With rev-vdW-DF2, we obtain for an ordered monolayer of the aminosilane C11H19NSi (O-H* + R-SiMe2(NMe2) → O-SiMe2R* + HNMe2, R = benzyl) on 4H-polytype SiC(0001) with every topmost Si atom bearing one OH (molecular coverage 2.44 nm⁻², 1 per periodic cell) (remark: this kind of calculation missed its lab check; on the hexagonally stacked one of this polytype's two terraces) a monolayer thickness (from the uncoated surface's top atom to the molecules', not counting H) of 6.8 Å.
With RPBE//rev-vdW-DF2, we obtain for Ir(CCHCHCHCH)(CH₂CHCHCH₂) (with cyclic CCHCHCHCH) adsorbed on the Ir(100) slab (remark: the same calculation in rev-vdW-DF2 missed its lab check; an adsorbate's ring lies on the surface, and has nearly left its metal) a formation energy (against Ir(s), CH4(g) and H2(g)) of 9.56 eV.
Calculations on α-In₂Se₃-type monolayer Ga₂Se₂Te (Se-Ga-Se-Ga-Te, bottom to top) (relaxed from a polar starting structure with the fourfold-coordinated metal at the bottom and the sixfold-coordinated one on top) with DFT-LDA (remark: not checked against measurements) yield a lattice constant of 3.850 Å.
Calculations on a free-standing 0.8 nm thick (010) film of Ru2Si in Pnma (4 atomic layers) with PBEsol on rescaled r2SCAN geometries yield a density of states at the Fermi level of 0.548 states/(eV atom).
Calculations on a Zn atom (with a share of the trapped electrons; neighbours O at 1.94, 1.94 and 2.37 Å; nearest metal Ga at 2.36 Å; 1.82 Å from the defect) at an O vacancy with one H 4.0 Å away (charge -1; as H on metal; the missing O was bonded to 2 Ga and 2 Zn; the metals nearest to the vacant site are Ga at 1.3 Å, Zn at 1.8 Å, Zn at 2.0 Å, Zn at 3.1 Å and Ga at 3.6 Å) in amorphous phase of In-Ga-Zn-O with 1:3:6 cation stoichiometry with r²SCAN (remark: a learned potential made the glass; metals trap two of the electrons, and in HSE06 such forms are almost never as stable as charge +1; includes a lasting rearrangement of the glass) yield a gain of s electrons in the atom's sphere (relative to the same atom without the defect) of 0.08.
Calculations on Pd at an interstitial site in t-Te with HSE (remark: an unsure finite-size correction; a lower state may be missing; spin-orbit coupling matters here, and is left out; less sure for a partly filled d or f shell; a charge may not be stable; this method missed its lab check) yield a transition level above valence band (+2/0) of 0.04 eV and a transition level below conduction band (+2/0) of 0.58 eV.
With GGA-PBEsol, we obtain for the band of the O-H stretch of hydrogen-bonded OH bonded to three Al (the higher in wavenumber of 2 such; one mode per cell) at the reacting site after the step O-H* + HfCl4 → O-HfCl3* + HCl on OH-terminated α-Al₂O₃(11̄02) with 4.1 terminal OH nm⁻² and 4.1 bridging OH nm⁻² (computational cell 1.2 nm² in area) (remark: not checked against measurements; the product may have lower forms; rough, from few k-points) an infrared intensity (per cell, summed over both in-plane directions) of 1900 km/mol.
Calculations on vanadium diffusing by the vacancy mechanism in NTa in P6̄2m, #189 (occupying the Ta lattice site, associated with a missing Ta atom) with r²SCAN (remark: not checked against measurements; activation energies built on it missed their lab check) yield a migration barrier (within the (001) plane) of 3.93 eV, a upper bound on the migration barrier (in all three dimensions) of 4.78 eV and a top of the highest hop in which the guest moves (above the lowest guest-vacancy pair) of 2.53 eV.
With HSE06 ΔSCF on r2SCAN+rVV10 geometries, we obtain for a C atom (in C10H14InO4; bonded to O and 2 C; one of 4 alike) of the adsorbed product of the step O-H* + In(acac)3 → O-In(acac)2* + Hacac on hydroxylated (0001) surface of wurtzite ZnO with 5.6 bridging OH groups per nm² (surface coverage 0.92 nm⁻²) (remark: not checked against measurements; the slab has an unscreened polarization field; the product may have lower forms; less sure, as electrons probably drifted into a level that the hole pulls down) a core-level C 1s binding-energy shift (relative to C bonded to O and 2 C in gaseous In(acac)3) of -1.59 eV.
Calculations on the band of the O-H stretch of OH bonded to Hf and two Zr (one mode per cell) at the reacting site after the step O-H* + O-HfCl3* → (O)2HfCl2* + HCl (earlier: HfCl4 binds at O-H and loses Cl as HCl) on hydroxylated monoclinic ZrO2(-111), with 4.5 bridging OH per nm² (1.3 nm² cell) with GGA-PBEsol (remark: not checked against measurements; the product may have lower forms) yield an infrared intensity (per cell, field normal to the surface) of 7.3 km/mol.
With r2SCAN on HSE06 geometries, we obtain for a Zr-for-Si substitution adjacent to a N-for-O substitution in low quartz (O₂Si) (charge +2, spin 1/2, about C1 symmetry, nucleus: O with 1 Si at 1.63 Å and 1 Zr at 1.91 Å, 2.76 Å from the atom with the most spin) (remark: in a test radical the isotropic part was over 25% off the all-electron value) an isotropic ¹⁷O hyperfine coupling a of -6.76 MHz and an axial ¹⁷O hyperfine coupling b (A∥ = a + 2b) of -3.73 MHz.
Calculations on O vacancy with added S near the amorphous HfO₂/amorphous InGaZnO₄ interface (distance from interface 1 into the amorphous InGaZnO₄: 0.8 Å) with TASK (remark: one site in one model; the passivant doesn't stay bonded at the defect; includes a wider rearrangement of the stack; an unsure charge correction; the same calculation in HSE06 missed its lab check) yield a transition level above valence band of amorphous InGaZnO4 (+6/+4) of 1.07 eV.
Calculations on the gas-phase dissociation In(allyl)Me2⁻ → In(allyl)Me + CH3⁻ with ωB97M-V//ωB97X-D3(BJ) (remark: not checked against measurements) yield a dissociation energy at 0 K of 3.10 eV.
Calculations on the gas-phase dissociation LaPhCl2⁺ (rearranged) → LaCl2⁺ + Ph with ωB97M-V//ωB97X-D3(BJ) (remark: not checked against measurements) yield a dissociation energy at 0 K of 1.85 eV.
With rev-vdW-DF2, we obtain for SiH₂I₂* → SiHI₂* + H* on Cl-precovered Ni/Si-terminated NiSi(111) (6.9 Cl/nm²) (slab area 1.16 × 10⁻¹⁴ cm² per cell) (remark: not checked against measurements; it may split as it lands; the layer rearranges into a higher form than its reference, and a lower one may exist) a reaction energy (each species adsorbed separately) of 0.27 eV.
With LAK on r2SCAN geometries, we obtain for an O atom (bonded to 4 In; to 3 In without the defect; 2.91 Å from the defect) at interstitial H (charge -1; as H on metal; nearest metals In at 1.8 Å, Zn at 2.6 Å, In at 3.1 Å, Zn at 3.1 Å and Zn at 3.1 Å) in a-InZnO (In:Zn = 1:1) (remark: such values missed their lab check; a learned potential made the glass; usually not the lowest form at this charge) a quadrupole coupling C_Q of ¹⁷O of 2.88 MHz.
Calculations on the reaction Ti-O + H2 → Ti-H + H-O of one molecule with one Ti-O bond in SrTiO₃ in the amorphous state (one typical scissile bond of 1.99 Å, first coordination shell of the attacked Ti: 5 O, of the leaving O: 2 Ti, 2 Sr at 86°, 97° and 101° from the bond) with r2SCAN on r2SCAN+rVV10 geometries (remark: the same calculation in r2SCAN+rVV10 missed its lab check on reaction energies; a learned potential made the glass; other bonds change too; the search is unsure in glasses with a metal; reducing the cations instead may be far more favourable) yield a reaction energy (from the free gas and the empty glass, negative if favourable) of 1.33 eV.
Calculations on a Nb-for-Ga substitution in monoclinic Ga₂O₃ (octahedrally coordinated Ga site, +1 charge state, 1 unpaired electron, free-carrier scattering excluded, defect density 1×10²⁰ /cm³, at 300 K, relaxation-time approx.) with PBEsol (partly with r2SCAN force constants) + T-matrix and Boltzmann transport (remark: the same calculation in r2SCAN missed its lab check on dopants that give free carriers; the defect's scattering is probably a little low; leaves out scattering by the defect's spin or reorientation) yield a phonon frequency (below which 50% of the heat is carried) of 2.1 THz and a phonon mean free path (below which 50% of the heat is carried) of 78 nm.
With HSE, we obtain for a Ti-for-Mg substitution adjacent to a Na-for-Mg substitution in B1 MgO (charge 0, spin 1/2, about Cs symmetry, nucleus: O with 4 Mg at 2.02 to 2.15 Å, 1 Ti at 2.05 Å and 1 Na at 2.23 Å, 2.05 Å from the atom with the most spin) a principal ¹⁷O hyperfine value (smallest in size) of 4.99 MHz, a principal ¹⁷O hyperfine value (middle in size) of 5.95 MHz, a principal ¹⁷O hyperfine value (largest in size) of -6.71 MHz and a core-polarization part of the isotropic ¹⁷O hyperfine coupling of 1.68 MHz.
Calculations on Fe at an interstitial site in zinc-blende AsGa in F4̄3m, #216 (charge +2, spin 2, about C3v symmetry, nucleus: As with 4 Ga at 2.43 to 2.46 Å, 4.7 Å from the atom with the most spin, mean of 3 alike) with HSE (remark: the isotropic part lacks core polarization; in a test radical the isotropic part was over 25% off the all-electron value) yield an isotropic ⁷⁵As hyperfine coupling a of 2.67 MHz and an axial ⁷⁵As hyperfine coupling b (A∥ = a + 2b) of 0.51 MHz.
With RPBE on rescaled rev-vdW-DF2 geometries, we obtain for a subsurface O interstitial in CoSi(100) (Co/Si termination) (weakest-bound O at 10.3 atoms/nm² (8/cell), most stable site at 2.15–4.3 Å depth, others still adsorbed) (remark: the same calculation in rev-vdW-DF2 missed its lab check on pure metals; reference state: metastable, as a structure with a displaced host atom lies lower) an energy relative to O on the surface of 2.79 eV.
Calculations on the recoil ejection of AlBr from the surface of (110) surface of aluminum, initially bare, with 1.1 bromine atoms added per square nanometer (AlBr group with 7 Al–Al bonds to the solid and its Al at 2.32 Å below the outermost atom, launched as a whole with 2.765 eV along the outward normal, 0.90 nm² surface cell, T = 0 K, single trajectory) with r2SCAN molecular dynamics yield a magnetic moment within the AlBr's atomic spheres (at 23.44 fs) of 0.00 μB, a magnetic moment within the AlBr's atomic spheres (at 50.71 fs) of 0.00 μB, a magnetic moment within the AlBr's atomic spheres (at 81.88 fs) of 0.00 μB, a magnetic moment within the AlBr's atomic spheres (at 120.84 fs) of 0.00 μB and a magnetic moment within the AlBr's atomic spheres (at 171.48 fs) of 0.00 μB.
Calculations on the F-for-O substitution in amorphous Ga-Zn oxide with 1 Ga to every 5 Zn (first shell of the O site before the defect is introduced: Ga at 1.84 Å, Zn at 1.96, 2.06 and 2.15 Å) with HSE06 (relaxed in HSE06) (remark: a learned potential made the glass; not checked against measurements; one site in one model) yield a Fermi level, counted upwards from the conduction band minimum, at which the ion takes two electrons and parts into a neutral O vacancy and a distant ion (charge +1) of -0.05 eV.
Calculations on a N-for-O substitution in HfO₄Zr in Pc, #7 (O site, 2 Hf + 2 Zr neighbours at a mean 2.19 Å, net moment 0 μB at charge +5 and 1 μB at charge +4, metastable form at charge +5) with HSE (remark: it has rearranged away from the named sites; one charge is never the lowest (negative U); an unsure charge correction; a lower structure may be missing; such energies were too low in their lab check) yield a vertical emission energy if radiative (electron capture at charge +5) of 3.83 eV.
With transition-state theory on r2SCAN+rVV10, we obtain for a single Sb adatom at an A step (with a square microfacet) of Re(0001) (remark: this method missed its lab check on barriers) a rate per path of hopping on the terrace (25 °C) of 5.9e+10 s⁻¹.
Calculations on Br bound to the Ti vacancy in NTi₂ in P4₂/mnm, #136 (Br coordinated by 4 N and 5 Ti, vacancy formation energy included, Br referenced to Br₂ gas and removed Ti to elemental Ti) with RPBE on rescaled r2SCAN geometries (remark: not checked against measurements) yield a solution energy (without zero-point energy) of 4.34 eV and a solution energy (with zero-point energy from r2SCAN) of 4.37 eV.
Calculations on the transition state for F penetration into the Nb(110) surface (between the most stable adsorbed and absorbed (≤ 2.15 Å deep) states of F, at 1.6 atoms/nm²) with rev-vdW-DF2 yield a largest displacement of a host atom of 0.46 Å and a strain energy of the host lattice of 1.54 eV.
Calculations on the (223) facet of Ni in Fm3̄m, #225 (unreconstructed (111) vicinal) with r2SCAN+rVV10 on rescaled PBEsol geometries (remark: not checked against measurements) yield a surface energy of 2.7 J/m2. When Ni (Fm-3m) is measured, the mean surface energy is 1.9 J/m².
With r2SCAN molecular dynamics, we obtain for the recoil ejection of P from the surface of bare InP(110) (kick 25° from the outward normal at a random open azimuth to the P atom, which has 3 P-In bonds to the surface and lies 0.01 Å below the highest atom, 1.47 nm² cell at 0 K, one trajectory after a recoil of 7.278 eV) a gain in potential energy (at 9.49 fs) of 0.85 eV, a gain in potential energy (at 18.42 fs) of 2.14 eV, a gain in potential energy (at 28.58 fs) of 3.32 eV, a gain in potential energy (at 42.19 fs) of 4.05 eV, a gain in potential energy (at 57.36 fs) of 4.46 eV and a gain in potential energy (at 79.19 fs) of 4.75 eV.
Calculations on an O atom (bonded to 1 In and 2 Ga; 3.08 Å from the defect) at an O vacancy (charge 0; the missing O was bonded to 2 In, 1 Ga and 1 Zn; nearest metals Zn at 1.6 Å, Ga at 1.7 Å, In at 2.4 Å, In at 2.6 Å and In at 3.5 Å) in amorphous phase of In-Ga-Zn-O with 2:3:1 cation stoichiometry with LAK on r2SCAN geometries (remark: such values missed their lab check; a learned potential made the glass) yield a quadrupole coupling C_Q of ¹⁷O of 4.65 MHz.
With RPBE-D3(0) on r2SCAN+rVV10 geometries, we obtain for one Cl atom interacting with a free-standing 1H-WS₂ monolayer containing one V_S on its top face (landing position, incidence from above) a net spin moment of 1 μB.
With harmonic transition-state theory on r2SCAN+rVV10//rev-vdW-DF2, we obtain for the reaction Cu(P(CH3)3)(acac)* → Cu(CH3C(O)CHC(CH2)O)(P(CH3)3)* + H* on Al-terminated θ-CuAl2(001) precovered with 5.5 CH3 per nm² (1.83 nm² cell, acac: acetylacetonate) (remark: the same calculation in rev-vdW-DF2 missed its lab check on clean surfaces' barriers; the surface itself rearranges; the layer rearranges into a higher form than its reference, and a lower one may exist; it may split as it lands; may be too fast, as any rise to the separated fragments isn't counted) a log10 of the forward rate constant in s⁻¹ (200 °C) of -1.3, a log10 of the forward rate constant in s⁻¹ (300 °C) of 1.2 and a log10 of the forward rate constant in s⁻¹ (400 °C) of 3.0.